Simulation summary

HISS gives the CoPt5 (10-10) surface (P-62m) (8.2 Å thick film) (remark: doubtful: it includes the strain energy of another functional's geometry) an E_surf of 1.5 J m⁻².
DFT (PBEsol) gives neutral antisite rhodium on the aluminum sublattice (Rh_Al) in Hf3Rh2PdAl3 (P31m) (vs. pure elements, 27 atoms/cell) a formation energy of 0.5 eV.